1. orthorhombic Y2AgAuTe (#38): HSE theoretical energy gap 0.0 eV
2. Au5Cu4 (I4/mmm): EAM (force field) (remark: doubtful: it relaxed to a cell whose proportions differ from the given one's by over 8%) Voigt–Reuss–Hill shear modulus 34.52 GPa, Young's modulus E in the Hill approximation 95.80 GPa, elastic constant C11 205.1 GPa, elastic constant C12 96.14 GPa, elastic constant C13 130.3 GPa, elastic constant C33 157.8 GPa
3. monoclinic Mg2La2Li2Si3Ge (#5): vdW-DF-cx (remark: doubtful: it includes the strain energy of another functional's geometry) formation energy from the elements -0.5 eV/atom
4. Ag4Zn2InGa (Cmmm): OFR2 formation energy from the elements 0.0 eV/atom
5. tetragonal SrAgO2 (#123), +0.8% uniaxial strain along [001]: GGA-PBEsol mean atomic volume 15 A^3/atom
6. cubic Pd7Cu (#225): GGA-PBEsol bulk resistivity at room temperature 8 micro-ohm cm
7. Zr6Al2GaC3 (C2/m), -3% biaxial strain in the (001) plane: r²SCAN D(E) averaged from about 0.4 eV below to about 0.4 eV above EF 0.385 states/eV per atom, E(ε) − E(0) 29.70 meV/atom, half-trace of the in-plane stress tensor (compression negative) -9.395 GPa
8. trigonal In2AlNAs2 (#156): r²SCAN (remark: without LO-TO splitting) top zone-centre optical mode 688 cm⁻¹
9. Fe4Cu5 (I4/mmm): PBEsol+SOC net magnetization 1.1 μB/atom
10. trigonal MgBeZnTe3 (#156): HSE theoretical energy gap 2.8 eV
11. orthorhombic Ru2PtNi (#47): GGA-PBEsol mean atomic volume 13 A^3/atom
12. monoclinic Sr6AsN (#12), -1% uniaxial strain along [100]: r²SCAN D(E) averaged from about 0.2 eV below to about 0.2 eV above EF 0.756 states/eV per atom, E(ε) − E(0) 0.502 meV/atom, axial stress under uniaxial loading (tensile positive) -0.323 GPa